compound & space group & system & functional & remark & change in volume [%] \\
\hline
TiTa & P3m1 & at 3 GPa & DFT (PBEsol) & - & -1.809 \\
rhombohedral ordered Sc$_{0.5}$In$_{0.5}$N & R$\bar{3}$m & 4 GPa & DFT (PBEsol) & - & -1.938 \\
hexagonal ordered InGa$_{0.5}$Al$_{0.5}$S$_3$ & P$\bar{6}$m2 & 1 GPa & DFT (PBEsol) & - & -1.169 \\
rhombohedral InPbS & R$\bar{3}$m & 2 GPa & rev-vdW-DF2 & - & -5.564 \\
MnFeO3 & R3c & at 6 GPa & DFT (PBEsol) & - & -10.59 \\
tetragonal Na$_2$La$_2$Ti$_3$O$_{10}$ & I4/mmm & 8 GPa & DFT (PBEsol) & - & -5.285 \\
trigonal ScGe$_2$SbTe$_5$ & P3m1 & 2 GPa & rev-vdW-DF2 & - & -4.107 \\
D022 TaAl$_3$ & I4/mmm & 4 GPa & DFT (PBEsol) & - & -2.681 \\
PdNi3Si2 & P-3m1 & at 4.5 GPa & DFT (PBE) & - & -2.301 \\
t-HfO$_2$ & - & 8 GPa & DFT (PBE) & - & -4.010 \\
HgAl2Te4 & I-4 & at 2 GPa & DFT (PBEsol) & - & -5.450 \\
BaAl2PbO6 & R32 & at 3 GPa & DFT (PBE) & - & -2.005 \\
MnTe & P63/mmc & at 16 GPa & DFT (LDA) & doubtful & -12.20 \\
hexagonal WReS$_4$ & P$\bar{6}$m2 & 4.5 GPa & rev-vdW-DF2 & - & -7.416 \\
hexagonal ZnIn$_2$SnO$_6$ & P$\bar{6}$m2 & 5 GPa & DFT (r2SCAN) & - & -2.860 \\
trigonal La$_2$YTi$_3$O$_9$ & P$\bar{3}$m1 & 6 GPa & DFT (PBE) & - & -3.033 \\